Simulation summary

Formula, System, Functional, Remark, Excess specific resistance relative to the clean boundary [fΩ m²], AR [fΩ m²], Mean electron reflectance [%], Landauer conductance per unit area [×10¹⁵ S/m²]
Co impurity at the hcp Ru (101̄3)[12̄10] symmetric tilt GB, "substituting for Ru, 4.5 solute atoms per nm²", PBEsol + Landauer transport, the same calculation in r2SCAN missed its lab check on pure metals' clean boundaries; the functionals differ widely on the added resistance; what a magnetic solute adds depends strongly on the functional; the functionals differ on the solute's moment; may not be converged, 0.042, 0.362, 38.8, 1.071
Zn at the Σ13 (320)[001] symmetric tilt grain boundary in fcc Cu, "substituting for Cu, 1.45 solute atoms per nm²", r2SCAN + Landauer transport, this method missed its lab check on pure metals' clean boundaries; may not be converged, -0.007, 0.111, 11.4, 1.032
W-decorated Σ19 (116)/[11̄0] STGB in BCC Mo, "substituting for Mo, 3.27 solute atoms per nm²", PBEsol + Landauer transport, the same calculation in r2SCAN missed its lab check on pure metals' clean boundaries; the solute hardly binds there; the solute's site lies off the boundary plane; may not be converged, 0.009, 0.829, 51.4, 0.6197
Mg substituting for Al at the Σ3 (112)[11̄0] symmetric tilt grain boundary in CsCl-type RuAl, 4.59 solute atoms per nm², LAK + Landauer transport, the same calculation in r2SCAN missed its lab check on pure metals' clean boundaries; may not be converged, 0.114, 0.811, 52.5, 0.6476
C at the Σ5 (210)[001] symmetric tilt grain boundary in fcc Rh, "interstitial, 6.19 solute atoms per nm²", PBEsol + Landauer transport, the same calculation in r2SCAN missed its lab check on pure metals' clean boundaries, 0.251, 0.569, 57.2, 1.005